First-principles data

We ran ωB97M-V/C-PCM//B3LYP-D4 on the HF-facilitated hydrolytic rupture of the boron–fluorine bond of [BF$_{3}$-F]⁻ under aqueous conditions (1 M etchant, +3 explicit H2O, direct reaction, no adduct formed) (remark: this method missed its lab check) and found that its Gibbs energy of the reactant complex relative to the separated reactants (25 °C) is 28.5 kJ/mol, its Gibbs energy of the transition state relative to the separated reactants (B-O forms, B-F breaks and 3 H transfers, 25 °C) is 139.8 kJ/mol and its Gibbs energy of the product complex relative to the separated reactants (25 °C) is 51.1 kJ/mol.

We ran RPBE//rev-vdW-DF2 on IrCl(CO)$_{3}$ adsorbed on Si-terminated IrSi(011) (axes b < a < c) precovered with 7.6 Cl per nm² (slab cell with a surface area of 1.57 nm²) (remark: the same calculation in rev-vdW-DF2 missed its lab check on clean surfaces; a bond is so stretched that an adsorbate may be little more than its pieces; the layer rearranges into a higher form than its reference, and a lower one may exist; an adsorbed state may be short-lived; it may split as it lands) and found that its adsorption energy (negative if bound) is 2.04 eV and its change in adsorption energy from the clean surface (positive if weaker) is 3.61 eV.